AM05 run on NbW4Mo5 (space group No. 123), (101) surface, 9.3 Å thick layer (remark: doubtful: it includes the strain energy of another functional's geometry) finished: E_surf = 3.93 J/m2
TASK run on Hf3VSe6Te2 (space group No. 6) finished: net magnetization = 0.11 Bohr magnetons per atom
TM run on Ti3W5 (space group No. 12) finished: N(E) within ~0.4 eV of E_F = 0.965 states/eV per atom
PBEsol run on CsLiTlBi (space group No. 160), (11-20) surface, 7.3 Å thick layer finished: E_surf = 0.32 J/m2
PBEsol run on CuGeSiP3, (010) film, about 8 Å thick (on the ordered crystal's own axes), with As for the outermost P finished: vacuum work function = 5.03 eV
r2SCAN run on Sc4SbTe3 (space group I4/mmm), (100) surface, 11.6 Å film finished: mean NN distance = 2.885 Å, vertical distance between the film's topmost and bottommost nuclei = 9.465 Å, shortest interatomic distance = 2.804 Å
HISS run on AsSe2, ultrathin sheet finished: electron affinity = 3.91 eV
r2SCAN+SOC run on SrYPt2P2 (space group P-3m1), neutral Y vacancy, 24-atom cell finished: N(E) within ~0.4 eV of E_F = 0.511 states/eV per atom
SOGGA run on cuprous oxide (space group No. 63), (110) surface, 13.1 Å thick layer finished: electron affinity = 4.72 eV; vs lab value: Cu2O (cuprite, Pn-3m): electron affinity 3.1 eV (300 K, approximate value)
r2SCAN+D3(BJ) run on TeOSe (space group No. 11), neutral vacant tellurium site, supercell size: 24 atoms finished: average outward displacement of the defect's nearest neighbors = 0.891 Å, greatest distance moved by any host atom = 0.892 Å
SevenNet-l3i5 (machine-learned potential) run on Ta2Mo (space group No. 129), (001) surface, 9.8 Å thick layer finished: E_surf = 2.34 J/m2
LAK run on Sc3S4 (space group No. 65) finished: N(E) within ~0.4 eV of E_F = 0.281 states/eV per atom